Computed values

At the PBE level, PbSi3Ge4 (Amm2) shows an energy of formation of 0.2 eV/atom.

At the SevenNet-0 (machine-learned potential) level, SnSi5C6 (C2) (remark: without LO-TO splitting) shows a top optical phonon of 831 cm-1.

Experiment gives BiAlO3 (perovskite, R3c) a density of 8.201 g/cm³ (from unit-cell volume). According to PBE, BiAlO3 (I4/mcm) has a density of 8.560 g/cm³, a mean distance to the nearest neighbour of 2.032 Å, a lattice constant a of 5.353 Å, a lattice constant c of 7.690 Å and a mean distance from the Bi site to its 8 nearest neighbours of 2.571 Å.

At the PBE level, BaSrFeBiO6 (F-43m) (remark: not the ground state) shows a largest spin moment on one atom of 2.712 μB.

At the PBE level, AgCuGa2Se4 (I-4) (+1% biaxial strain in the (001) plane) shows a volume of 24 Å³/atom.

According to MACE-MPA-0 (machine-learned potential), SrPbTiSnO6 (Pmm2) (-1.5% biaxial strain in the (001) plane) has a volume of 13 Å³/atom.

At the PBEsol level, CuCrHfSe4 (P2/m) (-2% uniaxial strain along [001]) shows a largest spin moment on one atom of 2.815 μB, an energy relative to the unstrained cell of 2.120 meV/atom and a uniaxial stress, positive in tension of -1.718 GPa.

According to SevenNet-l3i5 (machine-learned potential), NbGe2 (I4/mmm) has an elastic constant C44 of 75.87 GPa.

At the LDA level, T-La2CuO4 (I4/mmm) shows a density of states within about 0.2 eV of the Fermi level of 0.169 states/eV per atom.

According to PBE, TaVO5 (I4mm) (remark: doubtful: the gap is so narrow that the bands may be crossed or inverted) has a theoretical band gap of 0.1 eV.

At the PET-MAD-S 1.6 (machine-learned potential) level, ScTaP2 (P63/mmc) shows a bulk modulus of 136 GPa.

At the PBEsol level, ordered Ge0.4Si0.6 (R3m) (+2% biaxial strain in the (0001) plane) shows a lattice constant c of 47.42 Å, a density of 3.509 g/cm³, a mean distance to the nearest neighbour of 2.390 Å, a shortest distance from Ge to its first shell of neighbours of 2.402 Å, a longest distance from Ge to its first shell of neighbours of 2.456 Å and a strain normal to the (0001) plane of -0.793 %.

According to SevenNet-l3i5 (machine-learned potential), Hf3Zr2N5 (C2/m) (+1.5% biaxial strain in the (001) plane) has an energy relative to the unstrained cell of 7.510 meV/atom and a mean in-plane stress, positive in tension of 6.619 GPa.

According to PBE, Ba2Ti2N3F3 (Cm) has an energy of formation of -2.1 eV/atom.

At the PBEsol level, ordered In0.5Ga0.5P0.5Sb0.5 (Pm) (-1.5% uniaxial strain along [100]) shows a volume of 27 Å³/atom.

According to PBEsol+SOC, rock-salt HfN (Fm-3m) has a density of states within about 0.2 eV of the Fermi level of 0.297 states/eV per atom and a mean Fermi velocity of 10.87 10⁵ m/s.

At the PBE level, GeHf2O6 (C222) (+2% biaxial strain in the (100) plane) shows a lattice constant a of 5.906 Å, a lattice constant b of 10.39 Å, a lattice constant c of 6.701 Å, a density of 4.243 g/cm³, a mean distance to the nearest neighbour of 1.857 Å and a shortest distance from Ge to its first shell of neighbours of 1.776 Å.

At the r2SCAN level, BaScMn4O7 (C2) shows a largest spin moment on one atom of 4.260 μB.

At the HSE06@PBE level, CaMg2Sb2 (P-3m1) (+1.5% biaxial strain in the (0001) plane) shows a theoretical smallest direct gap of 1.661 eV.

According to PBEsol, Hf5NbN6 (C2/m) (-2% uniaxial strain along [100]) has a volume of 11 Å³/atom.

According to LAK, SnWO5 (Pmm2) (remark: doubtful: it includes the strain energy of another functional's geometry) has an energy of formation of -2.0 eV/atom.

According to PET-OMat-S (machine-learned potential), Zn2AsI (R3m) (remark: doubtful: it relaxed to a cell whose proportions differ from the given one's by over 8%) has a shear modulus (Hill average) of 16.42 GPa, a Young's modulus (Hill average) of 40.39 GPa, an elastic constant C11 of 70.96 GPa, an elastic constant C12 of 26.96 GPa, an elastic constant C13 of 4.44 GPa and an elastic constant C33 of 34.27 GPa.

At the WC level, HfSnO4 (P-4m2) (remark: doubtful: it includes the strain energy of another functional's geometry) shows an energy of formation of -2.6 eV/atom.

At the PET-MAD-S 1.6 (machine-learned potential) level, HfSiC2 (P6_3mc) shows a bulk modulus of 161 GPa.

According to PET-OMat-S (machine-learned potential), RuNiAl4 (R-3m) (+3% biaxial strain in the (10-10) plane) has a volume of 16 Å³/atom.

According to r2SCAN, K2CuCl4 (P4/mmm) (remark: not the ground state; doubtful) has a mean electron mass of 1.60 m_e.

According to PBE, beta-Y2Si2O7 has a mean electron mass of 0.53 m_e.

According to PBE, beta-CuCl (-2% uniaxial strain along [1-100]) has a mean transverse strain of 0.760 %.

At the PET-OMat-S (machine-learned potential) level, LiCuCl2 (P4/mmm) shows a lowest optical phonon at the zone centre (negative if imaginary) of -145.1 cm⁻¹.

According to r2SCAN+D3(BJ), NbWS4 (Cm) (-4.5% uniaxial strain along [010], other dimensions held) has a density of states within about 0.2 eV of the Fermi level of 0.462 states/eV per atom, an energy relative to the unstrained cell of 29.74 meV/atom and a uniaxial stress, positive in tension of -11.66 GPa.

According to r2SCAN, TiWMoC2 (R3m) has a lattice constant a of 3.024 Å, a lattice constant c of 22.13 Å, a density of 9.999 g/cm³ and a mean distance to the nearest neighbour of 2.119 Å.

At the PBE level, ordered NaTa0.5Nb0.5O3 (R3) shows a volume of 12 Å³/atom.